{"compound": "beta-Si3N4", "system": "defect pair of Si on the N site and interstitial H (Si_{N}–H_{i}), N site surrounded by 3 Si atoms averaging 1.74 Å away, m_tot(q = +2) = 0 μB, m_tot(q = +1) = 1 μB, q = +2 not in its ground-state configuration", "method": "DFT-HSE06", "remark": "one charge is never the lowest (negative U); the pair isn't bound at some charges; such values missed their lab check", "relaxation energy (charge +2, from the geometry of charge +1) [eV]": 1.41, "Huang Rhys factor (charge +2, from the geometry of charge +1)": 30, "effective phonon energy (charge +2, along the +2/+1 configuration coordinate) [meV]": 42, "relaxation energy (charge +1, from the geometry of charge +2) [eV]": 1.70, "Huang Rhys factor (charge +1, from the geometry of charge +2)": 40, "effective phonon energy (charge +1, along the +2/+1 configuration coordinate) [meV]": 39}
{"compound": "wurtzite GaN", "space_group": "P63mc", "system": "Si on Ga's site next to a vacancy of Ga, net spin 1 μB at charge -1 and 0 μB at charge -2", "method": "HISS", "remark": "such values missed their lab check", "relaxation energy (charge -1, from the geometry of charge -2) [eV]": 0.71, "Huang Rhys factor (charge -1, from the geometry of charge -2)": 16, "effective phonon energy (charge -1, along the -1/-2 configuration coordinate) [meV]": 39, "relaxation energy (charge -2, from the geometry of charge -1) [eV]": 0.75, "Huang Rhys factor (charge -2, from the geometry of charge -1)": 16, "effective phonon energy (charge -2, along the -1/-2 configuration coordinate) [meV]": 43}